DFT results

Mg$_2$SiO$_4$ (P$\bar{3}$m1, #164), P$_{\mathrm{Si}}$ center, in the growth that favours it most | r2SCAN with HSE06 band edges | formation energy at the VBM for charge state +1: -3.41 eV | formation energy at the VBM for charge state -1: 7.91 eV
TiSn$_9$O$_{20}$ (C2/m, #12), Nb$_{\mathrm{Ti}}$ center, in the growth that favours it most | r2SCAN with HSE06 band edges (remark: further charges may be stable; Its formation energy is below zero at every Fermi level, so either the crystal takes up this defect in bulk, or a competing phase that would limit it isn't listed) | formation energy at the VBM for charge state +1: -2.92 eV | formation energy at the VBM for charge state 0: -0.11 eV
HfO$_2$ (P4$_2$/nmc, #137), Sc$_{\mathrm{Hf}}$ center, in the growth that favours it most | r2SCAN with HSE06 band edges | formation energy at the VBM for charge state +1: 0.05 eV | formation energy at the VBM for charge state 0: 1.93 eV | formation energy at the VBM for charge state -1: 2.73 eV
TeSe$_3$O (P1, #1), F$_{\mathrm{O}}$ center, site 1a at 0.77 0.61 0.89, in the growth that favours it most | r2SCAN+rVV10 with HSE06 band edges (remark: further charges may be stable) | formation energy at the VBM for charge state +1: -0.64 eV
In4Sn3O12 (P1), interstitial O, in the growth that favours it most | r2SCAN with HSE06 band edges | formation energy at the VBM for charge state +3: 0.47 eV
BaAg$_2$MgV$_2$O$_8$ (P$\bar{3}$, #147), La$_{\mathrm{Ba}}$ center, in equilibrium with the phases into which the crystal would decompose | r2SCAN with HSE06 band edges (remark: further charges may be stable) | formation energy at the VBM for charge state +1: -0.83 eV | formation energy at the VBM for charge state 0: 2.76 eV
orthorhombic Ba$_2$SiO$_4$ (Pnma, #62), Si$_{\mathrm{i}}$ center, in the growth that favours it most | r2SCAN with HSE06 band edges | formation energy at the VBM for charge state +2: -2.92 eV | formation energy at the VBM for charge state +1: 0.77 eV
Ba$_3$P$_6$O$_6$N$_8$ (P$\bar{3}$, #147), Mn$_{\mathrm{Ba}}$ center, site 2d at 1/3 2/3 0.11, in equilibrium with the phases into which the crystal would decompose | r2SCAN with HSE06 band edges (remark: further charges may be stable) | formation energy at the VBM for charge state 0: 3.48 eV | formation energy at the VBM for charge state -1: 7.76 eV | formation energy at the VBM for charge state -2: 13.13 eV | formation energy at the VBM for charge state -3: 18.42 eV
Ba$_5$SnTe$_6$ (C2/m, #12), V$_{\mathrm{Ba}}$ center, site 2a at 0 0 0, in the growth that favours it most | r2SCAN+rVV10 with HSE06 band edges (remark: further charges may be stable) | formation energy at the VBM for charge state +4: 0.15 eV | formation energy at the VBM for charge state +3: 0.57 eV | formation energy at the VBM for charge state +2: 0.84 eV
CdSnF6 (R-3), Nb on Sn's site, in the growth that favours it most | r2SCAN with HSE06 band edges (remark: further charges may be stable) | formation energy at the VBM for charge state +1: -4.66 eV | formation energy at the VBM for charge state 0: 0.94 eV
BaV$_8$O$_{21}$ (P$\bar{1}$, #2), Mo$_{\mathrm{V}}$ center, site 2i at 0.46 0.18 0.08, in the growth that favours it most | r2SCAN with HSE06 band edges (remark: further charges may be stable) | formation energy at the VBM for charge state +1: -2.13 eV | formation energy at the VBM for charge state 0: 0.17 eV
orthorhombic CaZrO$_3$ (Pnma, #62), Nb$_{\mathrm{Zr}}$ center, in the growth that favours it most | r2SCAN with HSE06 band edges (remark: further charges may be stable) | formation energy at the VBM for charge state +1: -3.97 eV | formation energy at the VBM for charge state 0: 0.64 eV | formation energy at the VBM for charge state -1: 5.56 eV | formation energy at the VBM for charge state -2: 10.94 eV
Mg$_4$TeSe$_3$ (R3m, #160), Mn$_{\mathrm{Mg}}$ center, site 3a at 0 0 0, in the growth that favours it most | r2SCAN+rVV10 with HSE06 band edges | formation energy at the VBM for charge state +2: 0.69 eV | formation energy at the VBM for charge state +1: -0.08 eV | formation energy at the VBM for charge state 0: 0.06 eV
natrotantite (Na$_2$Ta$_4$O$_{11}$), V$_{\mathrm{Ta}}$ center, site 6b at 0 0 0, in the growth that favours it most | r2SCAN with HSE06 band edges | formation energy at the VBM for charge state +3: 2.73 eV
GeSiS4 (I-4), Mn on Ge's site, in the growth that favours it most | r2SCAN with HSE06 band edges | formation energy at the VBM for charge state +2: 0.97 eV | formation energy at the VBM for charge state +1: 0.79 eV | formation energy at the VBM for charge state 0: 1.56 eV
Ga$_4$TiO$_8$ (C2/m, #12), Ti$_{\mathrm{i}}$ center, in the growth that favours it most | r2SCAN with HSE06 band edges (remark: further charges may be stable) | formation energy at the VBM for charge state +4: -10.17 eV | formation energy at the VBM for charge state +2: -4.54 eV
2H-MoS$_2$ (P6$_3$/mmc, #194), Sr$_{\mathrm{Mo}}$ center, in the growth that favours it most | r2SCAN+rVV10 with HSE06 band edges | formation energy at the VBM for charge state -2: 7.30 eV
orthorhombic SnSe (Pnma, #62), Sb$_{\mathrm{Sn}}$ center, in the growth that favours it most | r2SCAN+rVV10 with HSE06 band edges (remark: further charges may be stable) | formation energy at the VBM for charge state -1: 1.98 eV
barium yttrium oxide (Ba₂Y₂O₅) (C2/m), Mn replacing Y, at the chemical potential limit most favorable to the defect | r2SCAN with HSE06 band edges (remark: further charges may be stable) | formation energy at the VBM for charge state +2: -1.13 eV | formation energy at the VBM for charge state +1: 0.03 eV | formation energy at the VBM for charge state 0: 1.89 eV
AgAsTeO$_6$ (P$\bar{3}$1c, #163), Fe$_{\mathrm{Te}}$ center, in equilibrium with the phases into which the crystal would decompose | r2SCAN with HSE06 band edges (remark: further charges may be stable) | formation energy at the VBM for charge state 0: 2.54 eV | formation energy at the VBM for charge state -1: 2.63 eV | formation energy at the VBM for charge state -2: 4.98 eV
Ba$_6$SrZr(BO$_3$)$_6$ (R$\bar{3}$, #148), Al$_{\mathrm{Zr}}$ center, in the growth that favours it most | r2SCAN with HSE06 band edges (remark: further charges may be stable) | formation energy at the VBM for charge state 0: 0.48 eV
Na$_5$Hf$_2$F$_{13}$ (C2/m, #12), Ta$_{\mathrm{Hf}}$ center, in the growth that favours it most | r2SCAN with HSE06 band edges | formation energy at the VBM for charge state +1: -5.66 eV | formation energy at the VBM for charge state 0: 0.79 eV | formation energy at the VBM for charge state -1: 8.80 eV
GaAl$_2$Sb$_3$ (Cc, #9), Al$_{\mathrm{i}}$ center, in the growth that favours it most | r2SCAN+rVV10 with HSE06 band edges (remark: further charges may be stable) | formation energy at the VBM for charge state +2: 1.80 eV | formation energy at the VBM for charge state +1: 0.98 eV | formation energy at the VBM for charge state 0: 2.54 eV
BaMgO$_2$ (Cmcm, #63), Nd$_{\mathrm{Ba}}$ center, in the growth that favours it most | r2SCAN with HSE06 band edges (remark: further charges may be stable) | formation energy at the VBM for charge state +1: -2.86 eV | formation energy at the VBM for charge state 0: 1.33 eV
Mg$_6$SnO$_8$ (Fm$\bar{3}$m, #225), Sn$_{\mathrm{Mg}}$ center, in the growth that favours it most | r2SCAN with HSE06 band edges (remark: further charges may be stable; The perfect crystal gains by a distortion that a defect or a carrier set off in another calculation, so it is probably unstable at 0 K, and these numbers are for the undistorted form) | formation energy at the VBM for charge state +1: -0.69 eV
Ca$_2$V$_2$O$_7$ (C2/m, #12), Si$_{\mathrm{V}}$ center, in the growth that favours it most | r2SCAN with HSE06 band edges (remark: further charges may be stable) | formation energy at the VBM for charge state 0: 1.93 eV | formation energy at the VBM for charge state -1: 3.53 eV
anatase TiO2 (I41/amd), interstitial F, in the growth that favours it most | r2SCAN with HSE06 band edges | formation energy at the VBM for charge state +3: -0.98 eV | formation energy at the VBM for charge state +2: -0.65 eV | formation energy at the VBM for charge state +1: 0.13 eV
KNb3O8 (Cmcm), Mo on Nb's site, site 8f at 0 0.37 0.06, in the growth that favours it most | r2SCAN with HSE06 band edges | formation energy at the VBM for charge state +1: -3.02 eV | formation energy at the VBM for charge state 0: 0.12 eV | formation energy at the VBM for charge state -1: 4.18 eV
KSc$_2$F$_7$ (Cmmm, #65), K$_{\mathrm{i}}$ center, in the growth that favours it most | r2SCAN with HSE06 band edges (remark: further charges may be stable) | formation energy at the VBM for charge state 0: 0.20 eV
Al$_4$SiO$_8$ (C2/m, #12), Al$_{\mathrm{i}}$ center, in the growth that favours it most | r2SCAN with HSE06 band edges | formation energy at the VBM for charge state +2: -3.17 eV | formation energy at the VBM for charge state +1: -0.59 eV
BeGeN$_2$ (Pna2$_1$, #33), Cr$_{\mathrm{Ge}}$ center, in equilibrium with the phases into which the crystal would decompose | r2SCAN with HSE06 band edges | formation energy at the VBM for charge state +2: -0.54 eV | formation energy at the VBM for charge state +1: 0.02 eV
ZrGeO$_4$ (I4$_1$/a, #88), Zr$_{\mathrm{Ge}}$ center, in the growth that favours it most | r2SCAN with HSE06 band edges (remark: further charges may be stable) | formation energy at the VBM for charge state 0: 0.54 eV